crystal  system  theory  remark  ²H QCC (C_Q) [MHz]  EFG tensor asymmetry
amorphous InGaZnO4 of low density (4.75 g/cm³)  H atom (neighbours Ga at 1.60 Å (which has 3 O), Zn at 1.77 Å (3 O); nearest O at 2.76 and 2.77 Å) at an O vacancy holding one H (charge -1; as H on metal; the missing O was bonded to 1 Ga and 3 Zn; nearest metals Ga at 1.7 Å, Zn at 1.8 Å, Zn at 2.1 Å, Ga at 3.7 Å and In at 3.7 Å)  HSE06 on r2SCAN geometries  such values missed their lab check, which had only other elements; a learned potential made the glass; it may ionize in a larger cell; metals trap two of the electrons, and in HSE06 such forms are almost never as stable as charge +1  0.076  0.31